Computed values

Ti2InN (C2/m) was studied in r2SCAN, where its a-axis lattice constant equals 5.317 Å, its cell parameter along the b axis equals 3.070 Å, its c-axis lattice parameter equals 7.253 Å, its calculated density equals 6.496 g/cm³, its mean distance to the closest neighbouring atom equals 2.316 Å and its mean bond length at the In site for 12-fold coordination equals 3.028 Å. Experimentally, Ti2InN (hexagonal, P63/mmc) has a density of 6.54 g/cm³ (X-ray density).

Within HSE06, CaWO4 (I41/a) (at 6 GPa) is found to have an a-axis lattice constant of 5.162 Å, a c-axis lattice parameter of 11.09 Å, a calculated density of 6.471 g/cm³, a mean distance to the closest neighbouring atom of 1.879 Å, a shortest O–X distance (X in the first shell) of 1.776 Å and a maximum distance from O to its first-shell neighbors of 1.776 Å. Experimentally, CaWO4 (scheelite, I41/a) at ambient pressure has a = 5.243, c = 11.376 Å (single crystal, single-crystal X-ray diffraction) and a density of 6.1 g/cm³ (specific gravity).

Within r2SCAN, AuPt2Y2Ca (I4mm) is found to have an a-axis lattice constant of 4.962 Å, a c-axis lattice parameter of 21.33 Å, a calculated density of 10.18 g/cm³ and a mean distance to the closest neighbouring atom of 2.978 Å.

tetragonal WSrO4 was studied in PBEsol, where its a-axis lattice constant equals 5.419 Å, its c-axis lattice parameter equals 11.84 Å, its calculated density equals 6.408 g/cm³, its mean distance to the closest neighbouring atom equals 1.925 Å and its minimum pair distance r_min around W sites equals 1.798 Å. Experimentally, it has a = 5.408, c = 11.932 Å (scheelite) and a density of 6.372 g/cm³ (tetragonal, X-ray).

Within r2SCAN, Mo3Nb2Ti (Cmm2) (+2.4% equibiaxial strain in (100)) is found to have an a-axis lattice constant of 3.135 Å, a cell parameter along the b axis of 4.650 Å, a c-axis lattice parameter of 13.99 Å, a calculated density of 8.492 g/cm³, a mean distance to the closest neighbouring atom of 2.739 Å and a shortest Mo–X distance (X in the first shell) of 2.699 Å.

BiInY2O7 (Ama2) was studied in r2SCAN, where its a-axis lattice constant equals 7.622 Å, its cell parameter along the b axis equals 10.53 Å, its c-axis lattice parameter equals 7.383 Å, its calculated density equals 6.876 g/cm³ and its mean distance to the closest neighbouring atom equals 2.127 Å.

Within HSE06, Zn2HgCdSe4 (P3m1) (at 6 gigapascals) is found to have an a-axis lattice constant of 4.039 Å, a c-axis lattice parameter of 13.52 Å, a calculated density of 6.606 g/cm³, a mean distance to the closest neighbouring atom of 2.466 Å, a shortest Cd–X distance (X in the first shell) of 2.552 Å and a maximum distance from Cd to its first-shell neighbors of 2.558 Å.

ZrHf3C2N2 (P4/mmm) was studied in r2SCAN, where its a-axis lattice constant equals 3.256 Å, its c-axis lattice parameter equals 9.181 Å, its calculated density equals 11.58 g/cm³ and its mean distance to the closest neighbouring atom equals 2.282 Å.

RhIr3 (P4/mmm) was studied in r2SCAN, where its a-axis lattice constant equals 2.711 Å, its c-axis lattice parameter equals 7.663 Å, its calculated density equals 20.03 g/cm³ and its mean distance to the closest neighbouring atom equals 2.707 Å.

Ni3Ge (P63/mmc) (-2.4% uniaxial strain along [1-100]) was studied in r2SCAN, where its a-axis lattice constant equals 4.945 Å, its c-axis lattice parameter equals 4.062 Å, its calculated density equals 9.442 g/cm³, its mean distance to the closest neighbouring atom equals 2.460 Å, its shortest Ni–X distance (X in the first shell) equals 2.459 Å and its maximum distance from Ni to its first-shell neighbors equals 2.538 Å.

In3AlAs4 (P3m1) (-0.75% biaxial strain in the (0001) plane) was studied in HSE06, where its a-axis lattice constant equals 4.202 Å, its c-axis lattice parameter equals 13.98 Å, its calculated density equals 5.213 g/cm³, its mean distance to the closest neighbouring atom equals 2.562 Å, its shortest As–X distance (X in the first shell) equals 2.464 Å and its maximum distance from As to its first-shell neighbors equals 2.653 Å.

Pb2SrSe3 (P-3m1) was studied in r2SCAN, where its a-axis lattice constant equals 4.399 Å, its c-axis lattice parameter equals 10.78 Å, its calculated density equals 6.791 g/cm³ and its mean distance to the closest neighbouring atom equals 3.108 Å.

PtCdF6 (R-3) was studied in r2SCAN (remark: doubtful: two programs disagree under PBEsol), where its a-axis lattice constant equals 5.105 Å. In experiments on it, a = 5.12, c = 14.62 Å (LiSbF6 type, powder).

In3SbSe2 (Fmmm) was studied in r2SCAN, where its a-axis lattice constant equals 5.989 Å, its cell parameter along the b axis equals 5.993 Å, its c-axis lattice parameter equals 17.52 Å, its calculated density equals 6.593 g/cm³, its mean distance to the closest neighbouring atom equals 2.845 Å and its mean bond length at the Se site for 6-fold coordination equals 2.962 Å.

PdWHf2 (P4/mmm) (+3% [110] uniaxial strain) was studied in r2SCAN, where its a-axis lattice constant equals 3.351 Å, its c-axis lattice parameter equals 6.540 Å, its calculated density equals 14.64 g/cm³, its mean distance to the closest neighbouring atom equals 2.827 Å, its shortest Hf–X distance (X in the first shell) equals 2.813 Å and its maximum distance from Hf to its first-shell neighbors equals 3.367 Å.

Within r2SCAN, SnSSe (I4_1md) is found to have an a-axis lattice constant of 7.556 Å, a c-axis lattice parameter of 10.69 Å, a calculated density of 5.000 g/cm³, a mean distance to the closest neighbouring atom of 2.628 Å, a shortest S–X distance (X in the first shell) of 2.594 Å and a maximum distance from S to its first-shell neighbors of 2.612 Å.